DFT results

Formula & Symmetry & Method & Result \\
\hline
Cd$_3$Zn$_3$O$_2$Te$_4$ & Cm & r²SCAN & density of states within about 0.4 eV of the Fermi level 0.153 states/eV per atom \\
Pt3GeSe4Te4 & Cm & r²SCAN-L & density of states within about 0.4 eV of the Fermi level 0.330 states/eV per atom \\
Nb6CN5 & R32 & GGA-PBEsol & density of states within about 0.4 eV of the Fermi level 0.322 states/eV per atom; shear modulus (Hill average) 202.7 GPa; Young's modulus (Hill average) 504.5 GPa; elastic constant C11 557.0 GPa; elastic constant C12 242.7 GPa; elastic constant C13 141.6 GPa \\
LuCo$_2$Ge$_2$ (lutetium cobalt germanide) & Fmmm & LAK & density of states within about 0.4 eV of the Fermi level 0.457 states/eV per atom \\